Computed values

| Crystal | Symmetry | Case | Functional | Remark | Result |
|---|---|---|---|---|---|
| TiRh2 | C2/m | - | r2SCAN+SOC | doubtful: it includes the strain energy of another functional's geometry | formation energy -0.73 eV/atom |
| ZrVPt4Ga2 | P-3m1 | m/n superlattice, m = 2, n = 2 | HSE06 | - | theoretical band gap 0.00 eV |